Simulation summary

Formula  Space group  System  Theory  Calculated smallest direct gap [eV]
brownmillerite In2Sr2O5  Ima2  [010] axis strained uniaxially by -1.5%  r2SCAN  1.447
C14H4S12  P-1  under 6 GPa  PBEsol+D3(BJ)  0.513